Calculated properties

We ran DFT-HSE06 on tetragonal C1 O2 [P4₂/mnm] (external pressure of 6 GPa) (remark: doubtful: it includes the strain energy of another functional's geometry) and found that its ΔH relative to Cmce is -0.440 meV per atom.